Calculated properties

* CCHCHCHCHC adsorbed on N-precovered Ir(111) with 3.9 N atoms per nm², 1.03 nm² cell: rev-vdW-DF2 (remark: this method missed its lab check on clean surfaces; the layer rearranges into a higher form than its reference, and a lower one may exist) reaction energy of formation from gaseous CH4 and gaseous H2 6.28 eV, change in adsorption energy relative to the clean surface (positive = weaker binding) 0.98 eV
* corundum (Al2O3), beryllium-for-aluminum substitution, charge +1, spin 1, about C1 symmetry, nucleus: Al with 6 O at 1.82 to 1.98 Å, 1.89 Å from the atom with the most spin: HSE06 (remark: the isotropic part lacks core polarization) a_iso(²⁷Al) -11.9 MHz, ²⁷Al dipolar hyperfine coupling b (A∥ = a_iso + 2b) 0.65 MHz
* LaF3(0001), ligand transfer F* + SiHCl(CH3)2 → Cl* + SiHF(CH3)2, which hands Cl to a top La atom (originally bonded to 9 F), 1.33 nm² cell: HSE06-D3(BJ)//r2SCAN+rVV10 (remark: not checked against measurements) energy of the lowest-energy bound state located relative to the separated reactants -1.42 eV, energy of the separated products relative to the most strongly bound state found 0.82 eV
* monoclinic HfO2(001) on amorphous SiO2, added Al atom (bonded to 5 O at 1.81 to 2.06 Å; 1.3 Å into the monoclinic HfO2 from the interface) at an O vacancy with 2 Al in place of 2 Hf beside it (charge 0; 1.3 Å into the monoclinic HfO2 from the interface) in a stack: r2SCAN ΔSCF on HSE06 geometries (remark: atoms' shifts narrowly missed their lab check; one small model of the interface) core-level Al 2p binding energy (from the valence band maximum of monoclinic HfO2, calibrated to one measured line) 72.97 eV
* IrSi in Pnma, I migration by the interstitial mechanism, at rest I takes a site of Si and pushes that atom out, in the slowest direction, along [100]: r2SCAN + harmonic transition-state theory (remark: not checked against measurements; the lowest interstitial has a host atom off its site, which may take a high barrier to reach; the small cell strains the interstitial, raising its energy; the small cell strains the saddle, raising its energy; one saddle of the network is mostly a move of host atoms, with an assumed prefactor; a lower path may have been missed; most of the impurity would be trapped at vacancies, so a measured diffusivity would be lower; reaching this path from the most stable site may cost more) log10 diffusivity (m²/s, T = 100 °C) -49.5, log10 diffusivity (m²/s, T = 400 °C) -30.4, log10 diffusivity (m²/s, T = 800 °C) -21.6, apparent activation energy of the diffusion coefficient at 400 °C 3.17 eV, log10 of the diffusion pre-exponential factor D0 (m²/s) at 400 °C -6.6
* In at the coincidence interface of Mo(110) with N-terminated TiN(111), most stable site, one solute atom per 0.98 nm², matched at 14:13 surface cells, rotated by 0.8°, TiN strained by 0.2% and -2.7%: r2SCAN (remark: an idealized interface, with no sites tried inside the TiN) r_min(In–Mo) measured from the solute 2.75 Å, r_min(In–N) measured from the solute 3.75 Å, net atomic charge of the In solute (Bader) -0.11 e, Voronoi polyhedral volume of the In solute atom 17.3 Å³
* gas-phase oxidative addition Rh(C2H4)2(acac) + N2H4 → Rh(C2H4)2(acac)(NH2)2, acac: acetylacetonate: PBE0-D3(BJ)//ωB97X-D3(BJ) (remark: the same calculation in ωB97M-V missed its lab check on activation energies; spin-contaminated) ΔH‡(298 K) relative to separated reactants on the singlet surface 194.8 kJ mol⁻¹
* amorphous 2:1:1 indium-gallium-zinc oxide, Ga atom (with a share of the trapped electrons; neighbours O at 1.91, 1.96 and 2.05 Å; nearest metal Zn at 2.49 Å; 1.65 Å from the defect) at an O vacancy holding one H (charge -1; as H on metal; the missing O was bonded to 1 Ga and 2 Zn; nearest metals Zn at 1.6 Å, Ga at 1.6 Å, Zn at 2.6 Å, Zn at 2.7 Å and Zn at 3.4 Å): HSE06 on r2SCAN geometries (remark: such values missed their lab check; a learned potential made the glass; it may ionize in a larger cell; metals trap two of the electrons, and in HSE06 such forms are almost never as stable as charge +1) ⁷¹Ga QCC (C_Q) -28.3 MHz, quadrupolar asymmetry parameter ηQ 0.84
* ordered inverse spinel Zn2SnO4 in P4122, no. 91, rhenium-for-tin substitution: DD-RSH-CAM (remark: spin-orbit coupling matters here, and is left out; less sure for a partly filled d or f shell; the host's gap may be too wide) trap level Et − Ev (3+/2+) 1.76 eV, trap depth Ec − Et (3+/2+) 3.02 eV, trap level Et − Ev (2+/+) 2.47 eV, trap depth Ec − Et (2+/+) 2.31 eV, trap level Et − Ev (+/0) 3.19 eV, trap depth Ec − Et (+/0) 1.59 eV
* fluorinated anatase TiO2 (101), terminal F density 5.2 nm⁻², bridging F density 5.2 nm⁻², I atom (in H2ISi; bonded to Si) of reacted SiH2I2 (split into FH2ISi (with F from the slab, with no bond to the surface) and I (on Ti)), coverage 0.86 per nm²: r2SCAN ΔSCF on r2SCAN+rVV10 geometries (remark: not checked against measurements; other products may be lower) I 3d5/2 core-level shift (CLS) from the line of I bound to Si in gas-phase SiH2I2 -0.51 eV, I 3d5/2 BE shift, initial-state part (reference: I bonded to Si in gas-phase SiH2I2) 0.35 eV, electronic relaxation part of the iodine 3d5/2 XPS shift, referenced to I attached to Si in SiH2I2 vapour -0.86 eV
* Nb diffusion within the Σ5 symmetric tilt grain boundary with (210) boundary plane and [001] tilt axis in fcc Rh: RPBE (remark: the same calculation in r2SCAN missed its lab check) segregation energy referenced to the solute's lowest-energy site in bulk Rh (negative values favor segregation) -0.08 eV
* pristine (-111) facet of m-HfO2, N atom (in C2H6N; bonded to 2 C, and to Hf of the surface; N-C 1.45 to 1.46 Å, N-surface Hf 2.14 Å) of the adsorbed product of the step Hf(NMe2)3* → Hf(NMe2)2* + NMe2* (earlier: Hf(NMe2)4 dissociates at its bond to NMe2), coverage 0.76 per nm²: r2SCAN ΔSCF on r2SCAN+rVV10 geometries (remark: its lab check passed, but had no case like this; the product may have lower forms) binding energy Eb of the nitrogen 1s level with respect to the vacuum level of the surface without adsorbates (calibrated to one measured line) 402.14 eV